formula & system & method & mean W-Cl bond length between added atoms and the substrate [Å] \\
\hline
bcc W(110) with 4.4 Cl atoms per nm², deposited at random and annealed & mean of 2 samples, 114 Å² surface cell & DFT-r2SCAN & 2.56 \\